Hf3ZrNb2N6 [P-6m2]
functional: MACE-MPA-0 (machine-learned potential)
bulk elastic modulus: 298 GPa

HfPdCuIn [F-43m]
functional: PET-OMAD-S (machine-learned potential)
bulk elastic modulus: 138 GPa